compound & symmetry & case & theory & result \\
\hline
Ge3C & P-6m2 & - & DFT-PBEsol & mean atomic volume 17.3 Å3/atom \\
K$_{3}$Rb$_{3}$S$_{2}$Se$_{3}$Te & R3, no. 146 & - & DFT (r2SCAN) & minimum optical phonon frequency ω$_{min}$ at the Γ point (imaginary modes negative) 43.77 cm⁻¹ \\
O$_{7}$Si$_{2}$SrTi & Cmcm, no. 63 & - & SevenNet-l3i5 (machine-learned potential) & mean atomic volume 12.9 Å3/atom \\
C15 NbCo2 & Fd-3m & +3% biaxial strain in the (001) plane & DFT-PBEsol & density of states within about 0.2 eV of the Fermi energy 1.652 states/eV per atom; energy difference ΔE with respect to the unstrained lattice 26.69 meV atom⁻¹; average in-plane stress (tensile positive) 10.99 GPa \\